{"compound": "cubic intermetallic LaAuCu₄", "space_group": "F-43m, #216", "method": "DFT (PBEsol)", "bulk modulus K [GPa]": 123}
{"compound": "KNbSe3", "space_group": "Amm2", "method": "DFT (PBEsol)", "bulk modulus K [GPa]": 39}
{"compound": "tetragonal intermetallic LaSc₂Ga₃", "space_group": "P4/mmm, #123", "method": "HISS", "bulk modulus K [GPa]": 74}
{"compound": "trigonal BaCaZn₂Si₂ (barium calcium zinc silicide)", "space_group": "P-3m1, #164", "method": "HSEsol", "bulk modulus K [GPa]": 54}